Ruddlesden-Popper Sr2TiO4 with 2 La for Sr and 2 Al for Ti in 4 formula units, lowest arrangement found, stress-free, space group Pmma, the ideal Ruddlesden-Popper cell's axes a ≤ b by DFT (PBEsol) (remark: the same calculation in PBEsol on the r2SCAN+rVV10 structure missed its lab check) → high-frequency dielectric constant along a 4.58, high-frequency dielectric constant along b 4.58, electronic (ion-clamped) permittivity along c 4.58
perovskite SrTiO3:Ta,N (1 Ta_Ti + 1 N_O per 4 f.u.), most stable configuration found, fully relaxed, P4 symmetry, pseudocubic a ≤ b ≤ c by PBEsol on r²SCAN+rVV10 geometries (remark: this method missed its lab check) → high-frequency dielectric constant along a 6.17, high-frequency dielectric constant along b 6.17, electronic (ion-clamped) permittivity along c 6.76
rutile cell of 16 TiO2 formula units with 2 Ti replaced with Al and 1 O atom removed, lowest arrangement found, (100) film at 0% biaxial strain, space group Cm, the ideal rutile cell's axes by DFT (PBEsol) (remark: the same calculation in PBEsol on the r2SCAN+rVV10 structure missed its lab check; functionals give different space groups) → high-frequency dielectric constant along a 6.16, high-frequency dielectric constant along b 6.16, electronic (ion-clamped) permittivity along c 7.55
rutile TiO2, (101) film strained 50% of the way to the lattice of RuO2, space group P21/c, the ideal rutile cell's axes by PBEsol on r²SCAN+rVV10 geometries (remark: this method missed its lab check) → high-frequency dielectric constant along a 7.51, high-frequency dielectric constant along b 7.39, electronic (ion-clamped) permittivity along c 8.81
rock-salt MgO, (001) film at +2% biaxial strain, space group I4/mmm, pseudocubic axes a ≤ b by DFT (LDA) (remark: the same calculation in PBEsol on the r2SCAN+rVV10 structure missed its lab check) → high-frequency dielectric constant along a 3.16, high-frequency dielectric constant along b 3.16, electronic (ion-clamped) permittivity along c 3.09
rutile TiO2 codoped with 1 Be_Ti and 2 F_O per 16 f.u., lowest-energy configuration found, relaxed to zero stress, space group P1, parent rutile axes with a ≤ b by DFT (PBEsol) (remark: the same calculation in PBEsol on the r2SCAN+rVV10 structure missed its lab check; the rutile cell is partly reconstructed; the rutile cell can't hold a distortion that may lower it) → high-frequency dielectric constant along a 6.53, high-frequency dielectric constant along b 6.66, electronic (ion-clamped) permittivity along c 7.58
rock-salt MgO with 4 Be for Mg in 16 formula units, one quasi-random cell, (111) film clamped to the lattice of NbN, space group P1, pseudocubic axes a ≤ b ≤ c by PBEsol on r²SCAN+rVV10 geometries (remark: this method missed its lab check; the rock-salt cell is probably only metastable; the rock-salt cell is far from its ideal form; for one orientation of the dopants) → high-frequency dielectric constant along a 3.00, high-frequency dielectric constant along b 3.03, electronic (ion-clamped) permittivity along c 3.12
perovskite SrTiO3:La,Al (1 La_Sr + 1 Al_Ti per 4 f.u.), configuration: lowest energy found, film orientation: (110), biaxial strain: +2%, space group: P1, axes: pseudocubic with a ≤ b by PBEsol on r²SCAN+rVV10 geometries (remark: this method missed its lab check; for one orientation of the dopants) → high-frequency dielectric constant along a 5.68, high-frequency dielectric constant along b 5.73, electronic (ion-clamped) permittivity along c 5.72
BaTiO3 (perovskite), coherently strained (110) film, biaxial ε_∥ = 0%, R3m symmetry, referred to pseudocubic axes with b ≥ a by DFT (LDA) (remark: the same calculation in PBEsol on the r2SCAN+rVV10 structure missed its lab check) → high-frequency dielectric constant along a 6.24, high-frequency dielectric constant along b 6.24, electronic (ion-clamped) permittivity along c 6.24
perovskite KNbO3, (001) film at +2% biaxial strain, space group Amm2, pseudocubic axes a ≤ b by PBEsol on r²SCAN+rVV10 geometries (remark: this method missed its lab check) → high-frequency dielectric constant along a 4.95, high-frequency dielectric constant along b 4.95, electronic (ion-clamped) permittivity along c 5.73
rutile TiO2 with 2 Ga for Ti and 2 interstitial H in 8 formula units, lowest arrangement found, stress-free, space group P1, the ideal rutile cell's axes a ≤ b by DFT (PBEsol) (remark: the same calculation in PBEsol on the r2SCAN+rVV10 structure missed its lab check) → high-frequency dielectric constant along a 5.83, high-frequency dielectric constant along b 5.89, electronic (ion-clamped) permittivity along c 6.92
rutile cell of 8 TiO2 formula units with 1 Ti replaced with Mg and 1 O atom removed, most energetically favorable configuration examined, (001) film with 0% biaxial misfit strain, symmetry Cm, ideal rutile parent-cell axes a ≤ b by DFT (PBEsol) (remark: the same calculation in PBEsol on the r2SCAN+rVV10 structure missed its lab check) → high-frequency dielectric constant along a 6.00, high-frequency dielectric constant along b 6.00, electronic (ion-clamped) permittivity along c 6.83
Ruddlesden-Popper phase Sr3Ti2O7 with 1 K-for-Sr and 1 Ta-for-Ti substitutions per 2 formula units, lowest arrangement found, stress-free, space group Amm2, the ideal Ruddlesden-Popper cell's axes a ≤ b by PBEsol on r²SCAN+rVV10 geometries (remark: this method missed its lab check) → high-frequency dielectric constant along a 5.22, high-frequency dielectric constant along b 5.22, electronic (ion-clamped) permittivity along c 4.86
perovskite SrTiO3 with 1 Ba for Sr in 4 formula units, (111) film clamped to the lattice of SrRuO3, space group Pm, pseudocubic axes a ≤ b ≤ c by PBEsol on r²SCAN+rVV10 geometries (remark: this method missed its lab check; for one orientation of the dopants) → high-frequency dielectric constant along a 6.27, high-frequency dielectric constant along b 6.21, electronic (ion-clamped) permittivity along c 6.21
perovskite-phase SrTiO3 with Ca occupying 6 of the Sr sites in 8 formula units, one stress-free SQS supercell, P42mc symmetry, a_pc ≤ b_pc ≤ c_pc by DFT (PBEsol) (remark: the same calculation in PBEsol on the r2SCAN+rVV10 structure missed its lab check) → high-frequency dielectric constant along a 6.06, high-frequency dielectric constant along b 6.06, electronic (ion-clamped) permittivity along c 5.63
perovskite-phase SrTiO3 with 2 gallium substituted for titanium and 1 oxygen vacancy for every 8 formula units, lowest arrangement found, stress-free, space group Pmm2, pseudocubic axes a ≤ b ≤ c by PBEsol on r²SCAN+rVV10 geometries (remark: this method missed its lab check; its symmetry isn't settled) → high-frequency dielectric constant along a 5.69, high-frequency dielectric constant along b 5.69, electronic (ion-clamped) permittivity along c 5.65
rutile cell of 8 TiO2 formula units with 2 Ti replaced with Al and 1 O atom removed, lowest-energy configuration found, (101) film strained 50% of the way to the RuO2 lattice, space group P1, ideal rutile axes by PBEsol on r²SCAN+rVV10 geometries (remark: this method missed its lab check) → high-frequency dielectric constant along a 5.62, high-frequency dielectric constant along b 5.57, electronic (ion-clamped) permittivity along c 6.52
anatase phase of TiO2, (101)-oriented film under +3% biaxial strain, space group C2/m, axes of the ideal anatase cell by DFT (PBEsol) (remark: the same calculation in PBEsol on the r2SCAN+rVV10 structure missed its lab check) → high-frequency dielectric constant along a 7.11, high-frequency dielectric constant along b 6.51, electronic (ion-clamped) permittivity along c 6.25
a (110) superlattice of perovskite SrTiO3 and CaHfO3, 1 and 1 cation planes in turn, stress-free, space group Ccc2, pseudocubic axes a ≤ b by DFT (LDA) (remark: the same calculation in PBEsol on the r2SCAN+rVV10 structure missed its lab check) → high-frequency dielectric constant along a 5.04, high-frequency dielectric constant along b 5.04, electronic (ion-clamped) permittivity along c 4.80
(001) TiO2/SnO2 SL (anatase), 3/1 cation-plane stacking, zero stress, P-4m2, ideal anatase axes a ≤ b by PBEsol on r²SCAN+rVV10 geometries (remark: this method missed its lab check) → high-frequency dielectric constant along a 6.11, high-frequency dielectric constant along b 6.11, electronic (ion-clamped) permittivity along c 5.62
anatase TiO2 with 4 F for O and 1 Ti vacancy in 8 formula units, lowest arrangement found, stress-free, space group P2, the ideal anatase cell's axes a ≤ b by DFT (PBEsol) (remark: the same calculation in PBEsol on the r2SCAN+rVV10 structure missed its lab check) → high-frequency dielectric constant along a 5.42, high-frequency dielectric constant along b 5.42, electronic (ion-clamped) permittivity along c 5.13
rutile TiO2 with 2 Ta for Ti and 2 N for O in 8 formula units, lowest arrangement found, stress-free, space group P1, the ideal rutile cell's axes a ≤ b by DFT (PBEsol) (remark: the same calculation in PBEsol on the r2SCAN+rVV10 structure missed its lab check) → high-frequency dielectric constant along a 7.47, high-frequency dielectric constant along b 7.49, electronic (ion-clamped) permittivity along c 8.89
rutile-structured TiO2 with Ti-site co-substitution of 4 Al and 4 Sb per 8-f.u. supercell, lowest-energy configuration found, zero stress, space group P-421m, axes of the ideal rutile cell with a ≤ b by DFT (LDA) (remark: the same calculation in PBEsol on the r2SCAN+rVV10 structure missed its lab check) → high-frequency dielectric constant along a 3.98, high-frequency dielectric constant along b 3.98, electronic (ion-clamped) permittivity along c 4.24
rutile TiO2 with 6 Ti replaced by Sn in a supercell of 8 formula units, single SQS, zero stress, space group Cm, ideal rutile axes with a ≤ b by PBEsol on r²SCAN+rVV10 geometries (remark: this method missed its lab check) → high-frequency dielectric constant along a 4.98, high-frequency dielectric constant along b 4.98, electronic (ion-clamped) permittivity along c 5.58